Within hybrid DFT (HSE06), Y₂Sc₂Cu₄O₄Te₃Se [I4mm, #107] (remark: doubtful: it includes the strain energy of another functional's geometry) is found to have an enthalpy of mixing ΔH_mix from the P4mm end members YScCu₂O₂Se₂ and YScCu₂O₂Te₂ of 8.596 meV atom⁻¹.
NbRu₃Ge₂ [P4/mmm, #123] was studied in HSEsol, where its electronic density of states near the Fermi level (within about 0.4 eV) equals 0.452 states/eV per atom.
A film, in (110) orientation, of ZrAg₄ (about 14 Å thick ({210} on the underlying cubic axes), with Cu for the outermost Ag) was studied in vdW-DF-cx, where its electronic density of states near the Fermi level (within about 0.2 eV) equals 0.467 states/eV per atom.
a (100)-oriented Au₅BiS₄ surface [P1̄, #2] (12.1 Å film) was studied in PET-MAD-S 1.6 (machine-learned potential), where its surface energy γ equals 0.28 J m-2.
Within DFT (r2SCAN), a (101)-oriented La₄RhPd surface [P4/mcc, #124] (7.1 Å film) is found to have a workfunction of 2.74 eV.
Neutral V(Cu) (site 3 of 3) in NiCu₃Al₆ [P3m1, #156] (30-atom cell) was studied in r2SCAN-L, where its electronic density of states near the Fermi level (within about 0.4 eV) equals 0.247 states/eV per atom.
Within hybrid DFT (HSE06), Ga₂₄Al₈AsN₂₇P₄ [P3m1, #156] is found to have an electronic density of states near the Fermi level (within about 0.4 eV) of 0.029 states/eV per atom.
a (112̄0)-oriented Hf₂N₂Se surface [P6₃/mmc, #194] (7.2 Å film) was studied in HISS, where its computed smallest valence-to-conduction band gap at the same k-point equals 2.872 eV.
Neutral V(In) (7-fold site) in Co₃In₇ [Im3̄m, #229] (40-atom cell) was studied in r2SCAN+rVV10, where its electronic density of states near the Fermi level (within about 0.4 eV) equals 0.505 states/eV per atom, its degree of spin polarisation around E_F equals -43.93 %, its net spin magnetisation per cell equals 13.53 μB and its maximum spin magnetic moment on a single atom equals 1.691 μB.
An atomically thin sheet of FePb₂C₆N₆ [P3̄, #147] (1 layer) was studied in PBEsol+DMFT, where its maximum dynamically screened moment of a d shell in the paramagnetic state equals 0.008 μB and its largest equal-time local magnetic moment of any d shell equals 1.433 μB.
a (112̄0)-oriented CsCoF₃ surface [P6₃/mmc, #194] (9.3 Å film) was studied in DFT (PBEsol), where its workfunction equals 4.16 eV.
Pb₃Zn₂S₂Te₃ [Cm, #8] was studied in PET-OMat-S (machine-learned potential), where its formation energy equals -0.40 eV atom⁻¹.